α-quartz SiO2 (#154), nitrogen interstitial (N_i), N↑ − N↓ equivalent to 1 μB at q = -2 and 0 μB at q = -3, higher-lying local minimum at q = -2 by HSE06 (remark: one charge is never the lowest (negative U); an unsure charge correction) -> mass-weighted displacement ΔQ between the charge states (-2/-3) 8.56 amu^½ Å, largest displacement of an atom between the charge states (-2/-3) 0.71 Å
diamond-structure Si (Fd-3m) in which Ga replaces 1.85% of the atoms (N_Ga = 9.2×10²⁰ cm⁻³), neutral dopants in a periodic supercell, undoped r2SCAN lattice parameters, without SOC by LAK on r²SCAN geometries (remark: not checked against measurements) -> dopant scattering potential for holes (rms matrix element times cell volume, between states 0.67 Å⁻¹ apart and 0.38 eV from the band edge) 44 eV Å³
SiI2CH2CHCH2* decomposition to CH2CHCH2* + SiI2* on an Si-terminated IrSi(011) slab with axes labelled so that b < a < c by harmonic transition-state theory on r²SCAN+rVV10//rev-vdW-DF2 (remark: the same calculation in rev-vdW-DF2 missed its lab check on barriers) -> log10 of the forward rate constant in s⁻¹ (200 °C) -1.8, log10 of the forward rate constant in s⁻¹ (300 °C) 1.0, log10 of the forward rate constant in s⁻¹ (400 °C) 3.0, log10 of the backward rate constant in s⁻¹ (300 °C, per site at unit coverages) -3.5
bare Mo(110), reaction MoO2Cl2 → MoOCl2* + O* at a full inhibitor layer of 1-hexyne (bound by BuCCH → C6H9* + ½ H2; 5.9 per nm²), 1.54 nm² cell by optB88-vdW//r²SCAN+rVV10 (remark: not checked against measurements; the inhibitors move aside, over an unknown barrier) -> reaction energy (from the separated reactants to the adsorbed products) -1.19 eV
one Mo atom on free-standing pristine monolayer GaS by r²SCAN+rVV10 (remark: this method missed its lab check; the top is a crossing of two electronic states; the highest hop lies on one face, not in the crossing) -> energy relative to the free atom (at the transition state for passing through) -0.15 eV, energy relative to bulk Mo (at the transition state for passing through) 5.84 eV
aqueous-phase scission of the germanium–silicon bond in GeF3-SiH3 (a molecular model for SiGe) by the F⁻ ion, associative attack at 1 molar etchant, with 3 more water molecules included explicitly by r²SCAN-D4/SMD//B3LYP-D4 (remark: this method missed its lab check) -> Gibbs energy of the reactant complex relative to the separated reactants (25 °C) 37.5 kJ/mol, Gibbs energy of the first intermediate relative to the separated reactants (adduct, 25 °C) -21.6 kJ/mol, Gibbs energy of the second transition state relative to the separated reactants (Ge-O forms, 25 °C) -10.7 kJ/mol, Gibbs energy of the second intermediate relative to the separated reactants (adduct, 25 °C) -14.1 kJ/mol, Gibbs energy of the third transition state relative to the separated reactants (Ge-Si breaks and 2 H transfers, 25 °C) 113.4 kJ/mol, Gibbs energy of the product complex relative to the separated reactants (25 °C) -43.8 kJ/mol
As in place of one Ni atom 3.3 Å below the Ni/Si-terminated NiSi(010) surface, axes b < a < c by rev-vdW-DF2 (remark: this method missed its lab check on pure metals) -> substitution energy (As taken from gaseous AsH3 minus 3/2 H2, Ni returned to ferromagnetic solid Ni) 2.54 eV, segregation energy (from the like site 5.0 Å deep, negative if this site is favored) -0.14 eV
gas-phase reaction SiEt4 → SiHEt3 + C2H4 by ωB97M-V//PBE0-D3(BJ) (remark: not checked against measurements) -> reaction enthalpy at 298 K 131.0 kJ/mol, Gibbs energy of reaction at 298 K and 1 bar 81 kJ/mol, Gibbs energy of reaction at 500 K and 1 bar 45 kJ/mol, Gibbs energy of reaction at 700 K and 1 bar 11 kJ/mol
H interstitial in amorphous In-Ga-Zn-O (In:Ga:Zn = 2:1:2), EF at the CBM, referenced to ½H2 by HSE06 (remark: a learned potential made the glass; not checked against measurements) -> standard deviation over samples of the formation energy at the most stable site (charge +1) 0.15 eV, standard deviation over samples of the formation energy at the most stable site (charge -1, counting only the hydride at -1) 0.16 eV
polar orthorhombic (space group No. 29) Hf0.5Zr0.5O2 co-substituted with Gd (12.5% of cation sites) and Ti (6.25% of cation sites) plus compensating O-site vacancies (3.12% of O sites), zero stress, single Hf13Zr13Gd4Ti2O62 SQS, single domain, axis 1 ∥ long axis, axis 3 ∥ P (fluorite reference) by r²SCAN (remark: not checked against measurements; the polar phase is strongly distorted) -> piezoelectric constant d33 -0.9 pm/V, piezoelectric constant d31 -1.8 pm/V, piezoelectric constant d32 -0.7 pm/V, piezoelectric constant d15 0.2 pm/V, piezoelectric constant d24 10.0 pm/V, piezoelectric constant d33,f of a clamped film (along c) -1.66 pm/V
monoclinic Ga2O3, substitutional lead on the gallium site (PbGa), minimum-energy configuration at every charge state by HSE06 (remark: not checked against measurements) -> transition level above valence band (+1/-1) 3.37 eV, pressure coefficient of the transition level's height above the valence band (+1/-1) 29 meV/GPa, pressure coefficient of the transition level's depth below the conduction band (+1/-1) 17 meV/GPa
tungsten nitride (W2N) (#141), random substitution of tungsten by silicon, concentration 5% on the tungsten sublattice, 3.1 per 100 sites overall, frozen ions, orientationally averaged by r²SCAN + Kubo-Greenwood on PBEsol geometries (remark: not checked against measurements; many defects may have changed form on relaxing) -> residual resistivity 75.9 μΩ cm, residual resistivity per defect concentration 24 μΩ cm per % of sites
gas-phase dissociation CoCl2(OMe2) → CoCl2 + Me2O by ωB97M-V//ωB97X-D3(BJ) (remark: not checked against measurements) -> bond dissociation energy at 0 K 0.87 eV
amorphous In-Ga-Zn-O (In:Ga:Zn = 4:2:3), O atom (bonded to 4 In; 3.17 Å from the defect) at an O vacancy holding two H (charge +2; as one H on metal and a hydroxyl; the missing O was bonded to 3 In; nearest metals In at 2.0 Å, In at 2.2 Å, In at 2.2 Å, Ga at 3.0 Å and Zn at 3.1 Å) by r²SCAN (remark: such values missed their lab check; a learned potential made the glass) -> quadrupole coupling C_Q of ¹⁷O 2.76 MHz, field-gradient asymmetry η 0.46
BN (F-43m), Hf on B's site, charge +1, no free-carrier scattering, 1e20 defects/cm³ by PBEsol (partly with r²SCAN force constants) + T-matrix and Boltzmann transport (remark: the same calculation in r2SCAN missed its lab check on dopants that give free carriers; the defect's scattering is probably a little low; from a small supercell, whose images affect the defect strongly) -> lattice thermal conductivity at 300 K (with only the defect's force-constant change) 324 W/(m K)
RP Ba4Zr3O10, stress-free, space group Cmce, the ideal Ruddlesden-Popper cell's axes a ≤ b by GGA-PBEsol (remark: its symmetry isn't settled) -> lattice constant a 4.182 Å, lattice constant b 4.182 Å, lattice constant c 29.983 Å, volume per formula unit 262.23 Å³
V_O defect in the interface region of a-Al2O3 on a-In3GaZn2O8, 0.6 Å into the amorphous In3GaZn2O8 from interface 2, total charge 0, reaction: the O vacancy + H2 → 2 H on its cations by RPBE + transition-state theory with a kT/h prefactor (remark: one path at one site in one model; more than one step, with one saddle converged; a lower spin state wasn't relaxed; not checked against measurements) -> log10 of the zero-point-corrected forward rate per second (at 125 °C) 7.1, log10 of the zero-point-corrected forward rate per second (at 400 °C) 9.7
WSi2 thermal ALD with alternating WO2Cl2 and Si3H8 pulses, WO2Cl2 first, on Si-terminated tetragonal WSi2(112), doses: 10 Pa for 2 s then 100 Pa for 10 s, with 5 s purges by a mean-field microkinetic model on RPBE//rev-vdW-DF2 (worse than guessing on published processes) (remark: this model missed its lab check; some by-products' volatility is assumed; saturation is unsure, as dense layers rebuild the surface; no growth of WSi2, with solid SiO2 favoured; that may be false, as this functional puts deposition too far uphill) -> net Si growth per cycle (200 °C) 0.00 atoms/nm², net W growth per cycle (200 °C) 0.00 atoms/nm², net Si growth per cycle (300 °C) 0.00 atoms/nm², net W growth per cycle (300 °C) 0.00 atoms/nm²
cubic Dy2O3, substitutional magnesium on the dysprosium site (MgDy), site 8a, first coordination shell 6 × O, average site–O distance 2.28 Å by DD-RSH-CAM (remark: a further charge may be stable; this method missed its lab check) -> highest stable charge 3 e, lowest stable charge -1 e
oxidation of Ge(SiH3)F2–SiH3 (SiGe model cluster) at the Ge–Si bond by CH3COOOH(aq), reactants plus 3 explicit H2O, etchant conc. 1 M, multistep oxidative route by ωB97M-V/C-PCM//B3LYP-D4 (remark: this method missed its lab check; no saddle was found, so a constrained structure stands in for it) -> Gibbs energy of the second transition state relative to the separated reactants (Ge-Si breaks, 25 °C) 74.1 kJ/mol
first intermediate in the aqueous cleavage of the Si-O bond of Si(OSiH3)(OH)F-OSiH3 (a cluster model of SiO2) by HF with H3O⁺, 3 further explicit waters, etchant at 1 mol/L, its parts already together, associative path; at this point: adduct by ωB97M-V/SMD//B3LYP-D4 -> Si-O Wiberg bond order (bond to the leaving group) 0.64, intrinsic atomic orbital charge on the central Si 1.96 e, intrinsic atomic orbital charge on the leaving O -0.98 e
GeS2 glass, reaction Ge-S + H2O → Ge-OH + H-S of one molecule with one Ge-S bond, for cleavage of one 2.14 Å bond chosen for its low transition- and final-state energies, with attack on Ge bound to 3 S and the leaving S bridging 2 Ge at 100° by r²SCAN+rVV10 (remark: a learned potential made the glass; the attacked bond doesn't fully break) -> zero-point correction to the transition-state energy (relative to the free gas and the empty glass) -0.05 eV, zero-point correction to the reaction energy (from the free gas and the empty glass) 0.01 eV
CH2C surface species on an Al3Ti(110) slab with aluminum termination by rev-vdW-DF2 -> shortest bond from adsorbate C to surface Al 1.96 Å, shortest bond from adsorbate C to surface Ti 2.19 Å, C-C bond length within the adsorbate 1.40 Å, C-H bond length within the adsorbate 1.10 Å
an adlayer of CH3 on Co/Si-terminated CoSi(100), 1.17 nm² cell by RPBE//rev-vdW-DF2 (remark: not checked against measurements; the surface itself rearranges; at best metastable in rev-vdW-DF2) -> mean adsorption energy per adsorbate (negative if bound) (13.7 per nm²) -0.34 eV